DFT results

Compound, Case, Method, Remark, IP [eV]
GeBi2Te4, sheet, HSE06, doubtful, 5.45